compound, symmetry, system, method, work function [eV]
tetragonal Zn₅Pd₄Hf, #123, "(110) surface plane, t_film = 4.4 Å", hybrid DFT (HSE06), 4.4